Q: What does TPSS give for rhombohedral Ca-Ag-Au compound CaAg<sub>4</sub>Au in R3m (remark: doubtful: it includes the strain energy of another functional's geometry)?
A: The energy relative to the composition-weighted average of CaAu<sub>5</sub> and CaAg<sub>5</sub> in their F-43m forms is -27.81 meV/atom.

Q: What does r2SCAN meta-GGA give for tetragonal In<sub>4</sub>BP<sub>5</sub> in I-4m2 (at the lattice parameters of Ga<sub>4</sub>BP<sub>5</sub>)?
A: The mean nearest-neighbour distance is 2.260 Å and the mean distance between the indium site and the 4 closest atoms is 2.361 Å.